compound  symmetry  method  net magnetic moment μ [Bohr magnetons per atom]
BiCdO2I  I4mm  r2SCAN meta-GGA  0.00
Li2Mg3GeSi  R3m  HSE06 hybrid DFT  0.00
MnCrO₃  Ibca, no. 73  r2SCAN meta-GGA  0.00
inverse Heusler Mn₂CoSi  F4̄3m, no. 216  r2SCAN meta-GGA  0.75
GdC₂  Cmcm, no. 63  r2SCAN meta-GGA  0.00
Na₃WN₃  Pc, no. 7  r2SCAN meta-GGA  0.00
LuCu₃O₄  Pm3̄n, no. 223  r2SCAN meta-GGA  0.00
LuBiO₂Cl₂  Amm2, no. 38  r2SCAN+rVV10  0.00
CuSn2As2  R-3m  r2SCAN meta-GGA  0.00
Sc₅B₆C₆  P3̄1m, no. 162  DFT (PBE)  0.00
LiCr₂O₄  Imma, no. 74  r2SCAN meta-GGA  0.00
KH₄BO₄  I4̄, no. 82  r2SCAN+rVV10  0.00
Zr₃Sn  Pm3̄m, no. 221  r2SCAN meta-GGA  0.00
Ac₂CoMnO₆  Fm3̄m, no. 225  r2SCAN+U  0.60
CaNi2Si2  I4/mmm  r2SCAN+rVV10  0.00
Ti₅Ta₂B₁₀N₂  R3̄m, no. 166  r2SCAN meta-GGA  0.00